Measurements on CaTiO3 (Pnma) find a formation enthalpy of -1660.6 kJ/mol (298 K). We ran HSE06 hybrid DFT on CaTiO3 (R-3, rhombohedral) and found that its formation energy is -3.24 eV/atom. We ran r2SCAN meta-GGA on LiNi2Al4 (R-3m) and found that its formation energy is -0.49 eV/atom. When Sr2AgSi3 (Fmmm, orthorhombic) is calculated with r2SCAN meta-GGA, the formation energy is -0.53 eV/atom. When Y3Pt4 (R-3, rhombohedral) is calculated with r2SCAN meta-GGA, the formation energy is -1.30 eV/atom. When Ba5Mg44P10 (Cmmm, orthorhombic) is calculated with r2SCAN meta-GGA, the formation energy is -0.43 eV/atom. We ran r2SCAN meta-GGA on In2Ga4O9 (P63/mcm) and found that its formation energy is -1.98 eV/atom. When ordered Sr0.5Ca0.5AgP (P-3m1, trigonal) is calculated with r2SCAN+rVV10, the formation energy is -0.87 eV/atom. We ran r2SCAN meta-GGA on LiCaCl3 (C2/c) and found that its formation energy is -2.45 eV/atom.